Simulation summary

## In2AlP2As (space group P3m1), -1.5% biaxial strain in the (0001) plane
SCAN results
calculated energy gap: 1.4 eV

## Br6SnZr (space group No. 148)
HSE results
frequency of the lowest Γ-point optical mode (negative values denote imaginary frequencies): 10.14 cm^-1

## RaAuOF (space group P4/nmm)
PET-MAD-S 1.6 (machine-learned potential) results
remark: doubtful: it relaxed to a cell whose proportions differ from the given one's by over 8%
average volume per atom: 18 Å^3/atom

## BaIn2O4 (space group No. 227)
r²SCAN results
static k value: 11

## SrNiZnGa (space group R3m)
GGA-PBEsol results
Debye temperature from elastic constants: 257.2 K

## Cu3N (space group Pm-3m), +2.25% biaxial strain in the (001) plane, other dimensions held
HSE results
frequency of the lowest Γ-point optical mode (negative values denote imaginary frequencies): 103.9 cm^-1

## Ag3As2FrRb2 (space group No. 166), fixed FrRb2Ag3P2 cell
r²SCAN results
frequency of the lowest Γ-point optical mode (negative values denote imaginary frequencies): 47.01 cm^-1
mean electronic dielectric constant ε∞: 6.891
long-wavelength refractive index n∞ averaged over polarisation directions: 2.625

## LiNa3Se6Zr2 (space group No. 12)
LAK results
remark: doubtful: it includes the strain energy of another functional's geometry
energy relative to the composition-weighted average of Na2ZrSe3 and Li2ZrSe3 in their C2/m forms: 3.486 meV/atom

## Ir2SbAsSe2 (space group P21)
N12 results
mean electronic dielectric constant ε∞: 17.97
long-wavelength refractive index n∞ averaged over polarisation directions: 4.239

## Cl6NbRb2 (space group No. 225)
MACE-MPA-0 (machine-learned potential) results
formation energy: -1.8 eV atom⁻¹
experiment: formation enthalpy = -1619 kJ/mol

## IrLu2MgO6 (space group No. 148)
r2SCAN+rVV10 results
density of states within about 0.2 eV of the Fermi energy: 0.425 states/eV per atom
spin polarization P close to the Fermi level: -89.91 %
maximum local spin moment: 0.511 μ_B

## O8PbSnSrTi2 (space group No. 8), fixed SrCaTi2SnO8 cell
HSE06+BSE results
lowest direct exciton binding energy: 0.584 eV
BSE refractive index at 589 nm: 2.324